Simulation summary

## Cd5Sr (#191)
LDA results
average volume per atom: 22.5 Å³ per atom

## AgCd2InS4 (#121)
HSE06 results
average volume per atom: 25.2 Å³ per atom

## YO2 (C2/m)
HSE06+BSE results
binding energy of the lowest Q = 0 exciton: 1.886 eV
first bright exciton energy EX: 3.960 eV
refractive index at 589 nm including excitonic effects: 2.017

## Cs6Fr2SeTe3 (#42)
PBEsol results
static dielectric constant κ: 6.5